α-cristobalite SiO₂(101) surface with 4.9 single silanol groups per nm², band of the Si-O stretch of OH bonded to Si (mixed with the bend of OH bonded to Si; motion of the slab's own bonds; 6 modes per cell) at the reacting site before the step O-H* + HfCp(NMe2)3 → O-Hf(C5H5)(NMe2)2* + HNMe2, 1.6 nm² per periodic cell by PBEsol (remark: such values missed their lab check in r2SCAN+rVV10) -> harmonic wavenumber (intensity-weighted mean) 906 cm-1
bare bixbyite In₂O₃(111), band of the skeletal bend at Mo bonded to Cl and three O (mixed with the skeletal bend at In bonded to six O; one mode per cell) at the reacting site after the step MoO2Cl2 → MoO2Cl* + Cl*, 1.8 nm² per periodic cell by rev-vdW-DF2 (remark: such values missed their lab check in r2SCAN+rVV10; other bonds also changed, which the equation doesn't show; the product may have lower forms) -> harmonic wavenumber 322 cm-1
rhombohedral lanthanum aluminate (space group R-3c), complex formed by a nitrogen atom occupying an oxygen lattice site and the oxygen vacancy, charge +3, C1 symmetry, further mode above the host's phonon bands: the 3rd highest of 3, largest on an O with 2 Al and 3 La as neighbours by r²SCAN -> harmonic wavenumber 832 cm-1
zincblende indium phosphide, lithium atom occupying an indium lattice site, charge -2, Td symmetry, local vibrational mode: the 3rd highest of 3, 3-fold degenerate, in a phonon gap by r²SCAN (remark: its lab check passed, but had no case like this) -> harmonic wavenumber 228 cm-1, harmonic wavenumber (64-site cell, one k-point) 231 cm-1, harmonic wavenumber (⁶Li in place of ⁷Li at the defect's Li) 230 cm-1